First-principles data

Ni2 Si1 Zn3 [Fd$\bar{3}$m] (at the r2SCAN equilibrium geometry) was studied in r²SCAN, where its G/A (ballistic) across (001) equals 0.577 ×10¹⁵ S/m², its G/A (ballistic) across (110) equals 0.584 ×10¹⁵ S/m² and its G/A (ballistic) across (111) equals 0.578 ×10¹⁵ S/m².